Simulation summary

zinc oxide, Ag–N complex (Ag_Zn–N_O), charge +1, spin 1/2, about Cs symmetry, nucleus: Zn with 3 O at 1.94 to 1.96 Å, 3.09 Å from the atom with the most spin, mean of 2 alike
functional: hybrid DFT (HSE06)
remark: this charge is never the stable one; the ground state is unsure; the isotropic part lacks core polarization
principal ⁶⁷Zn hyperfine value (smallest in size): -55.8 MHz
principal ⁶⁷Zn hyperfine value (middle in size): -56.3 MHz
principal ⁶⁷Zn hyperfine value (largest in size): -68.2 MHz